Calculated properties

a-InGaZnO4, Ga atom (with a share of the trapped electrons; neighbours O at 1.85, 1.90 and 1.95 Å; nearest metal In at 2.68 Å; 1.79 Å from the defect) at an O vacancy (charge 0; the missing O was bonded to 1 In, 1 Ga and 2 Zn; nearest metals Ga at 1.8 Å, In at 2.3 Å, Zn at 2.5 Å, Zn at 2.5 Å and Zn at 3.2 Å)
functional: HSE06 on r²SCAN geometries
remark: such values missed their lab check; a learned potential made the glass; the sign means little, as η is near 1
⁷¹Ga QCC (C_Q): -23.5 MHz
η (EFG): 0.90